When NaLiNb2O6 (#146) is calculated with PBE0, the calculated smallest direct gap is 5.345 eV.

When BaPbSn2O6 (P4/mmm) (at 5 GPa) is calculated with DFT-PBEsol, the lattice constant a is 4.066 Å, the lattice constant c is 8.123 Å, the density is 8.382 g/cm³, the mean distance to the nearest neighbour is 2.195 Å, the shortest distance from Pb to its first shell of neighbours is 2.857 Å and the longest distance from Pb to its first shell of neighbours is 2.875 Å.

When Sc2InN3 (I4/mmm) is calculated with SevenNet-l3i5 (machine-learned potential), the elastic constant C44 is 106.8 GPa, the Poisson's ratio (Hill average) is 0.256, the longitudinal speed of sound in a polycrystal is 7.621 km/s, the transverse speed of sound in a polycrystal is 4.366 km/s and the elastic Debye temperature is 630.2 K.

When Ga5InN6 (P3m1) (-1% biaxial strain in the (0001) plane) is calculated with PET-MAD-S 1.6 (machine-learned potential), the energy relative to the unstrained cell is 2.907 meV/atom and the mean in-plane stress, positive in tension is -3.961 GPa.

When Cr4GeO8 (#12) is calculated with PBE+U, the net magnetic moment is 0.92 μB per atom.

We ran DFT-PBE on Pb2AuTaO6 (#225) and found that its volume is 14.3 Å³ per atom.

We ran optB88-vdW on Pd5AuSn2 (#38) (pressurized to 12 GPa) and found that its density of states within about 0.2 eV of the Fermi level is 0.376 states/eV per atom.

When YSc2InN4 (#25) (+2.4% equibiaxial strain in (001)) is calculated with DFT-PBE, the lattice constant a is 3.376 Å, the lattice constant b is 4.778 Å, the lattice constant c is 6.504 Å, the density is 5.535 g/cm³, the mean distance to the nearest neighbour is 2.304 Å and the shortest distance from In to its first shell of neighbours is 2.373 Å.

When alpha-Si3N4 (-1.2% equibiaxial strain in (0001)) is calculated with GFN1-xTB (tight binding), the energy relative to the unstrained cell is 3.633 meV/atom and the mean in-plane stress, positive in tension is -4.262 GPa.

When Sb3V3N8 (#6) is calculated with PET-OMAD-S (machine-learned potential), the bulk modulus is 34 GPa.

We ran DFT-PBE on In2AlPSb2 (#8) (+0.8% equibiaxial strain in (001)) and found that its volume is 30.7 Å³ per atom.

We ran hybrid DFT (HSE06) on MgCdZn2O4 (#156) and found that its calculated smallest direct gap is 1.875 eV.